Task: estimate the harmonic transition-state theory on r²SCAN+rVV10//rev-vdW-DF2 result for the reaction RuOF* → RuO* + F* on Ru(0001) precovered with 5.9 N per nm² (1.02 nm² cell) (remark: the same calculation in rev-vdW-DF2 missed its lab check on clean surfaces' barriers; the barrier may be too high, as the path starts above the reactants' lowest state).
Answer: log10 of the forward rate constant in s⁻¹ (200 °C) -0.2, log10 of the forward rate constant in s⁻¹ (300 °C) 1.9, log10 of the forward rate constant in s⁻¹ (400 °C) 3.4 and log10 of the backward rate constant in s⁻¹ (300 °C, per site at unit coverages) 1.7

Task: estimate the harmonic transition-state theory on r²SCAN+rVV10//rev-vdW-DF2 result for the reaction CH₂CHC(O)CCHC* + O* → CHCHC(O)CCHC* + OH* on the Mo(110) surface (remark: the same calculation in rev-vdW-DF2 missed its lab check on barriers).
Answer: log10 of the forward rate constant in s⁻¹ (200 °C, per site at unit coverages) -0.4, log10 of the forward rate constant in s⁻¹ (300 °C, per site at unit coverages) 1.9, log10 of the forward rate constant in s⁻¹ (400 °C, per site at unit coverages) 3.6 and log10 of the backward rate constant in s⁻¹ (300 °C, per site at unit coverages) 6.6